Formula & System & Method & Remark & Common logarithm of the fraction of sites occupied by the intact molecule at equilibrium at 250 °C, disregarding reactions \\
\hline
bare NiAl(110) & tetrakis(dimethylamido)hafnium adsorbed, 0.92 nm² cell, gas at 10 Pa & transition-state theory on rev-vdW-DF2//r²SCAN+rVV10 & not checked against measurements; crowded by its periodic images & -0.4 \\